DFT results

compound	space group	case	method	Ir isomer shift relative to Ir metal [mm/s]
La3IrSe2	Fddd	193Ir Mössbauer spectrum	r²SCAN+rVV10	3.77
NiIrZn2	P4/mmm	193Ir Mössbauer spectrum	DFT (r2SCAN)	-0.91
CsKIrF6	P312	193Ir Mössbauer spectrum	DFT (r2SCAN)	-1.68
Mg8Ir2In	Cm	193Ir Mössbauer spectrum	DFT (r2SCAN)	0.88
ScIrGa2	Cmcm	193Ir Mössbauer spectrum	DFT (r2SCAN)	0.61
LaIrAl	Pnma	193Ir Mössbauer spectrum	DFT (r2SCAN)	1.59
LaIrC2	Amm2	193Ir Mössbauer spectrum	DFT (r2SCAN)	0.43
Mg8RhIr2	Immm	193Ir Mössbauer spectrum	DFT (r2SCAN)	1.11
BiPdIrO6	P42nm	193Ir Mössbauer spectrum	DFT (r2SCAN)	-0.54
Rh6IrPt5	Immm	193Ir Mössbauer spectrum	DFT (r2SCAN)	0.27
Y2IrAu3Al4	P-4m2	193Ir Mössbauer spectrum	DFT (r2SCAN)	0.17
Sc3Ni2Ir	P4/mmm	193Ir Mössbauer spectrum	DFT (r2SCAN)	1.35